First-principles data

low-density amorphous structure of InGaZnO4 at 4.75 grams per cubic centimetre, nearest metal to an H on metal at an O vacancy holding one H (charge +1) by HSE06 on r2SCAN geometries (remark: such values missed their lab check, which had only other elements; a learned potential made the glass; some sites include a lasting rearrangement of the glass) -> mean magnitude of the ¹¹⁵In quadrupolar coupling constant C_Q over 7 sites where that atom is In 279 MHz, minimum magnitude of the ¹¹⁵In quadrupolar coupling constant C_Q over 7 In sites 198 MHz, maximum magnitude of the ¹¹⁵In quadrupolar coupling constant C_Q over 7 In sites 423 MHz, spread (1 s.d.) in the absolute value of the nuclear quadrupole coupling constant C_Q of ¹¹⁵In among 7 sites where the atom is indium 76 MHz
methyl-functionalized amorphous SiO2 (model of SiOCH) with 2.8 Si-CH3/nm² and 1.4 OH/nm², reaction phenol → OPh* + H* (by O-H scission, opening one of the surface's Si-O bonds), supercell area of 1.45 nm² by r2SCAN+rVV10 (remark: this method missed its lab check on barriers; one patch of a glass that a learned potential made; the slab may have a lower form) -> activation barrier relative to the adsorbed state 1.17 eV, TS energy relative to separated reactants 0.34 eV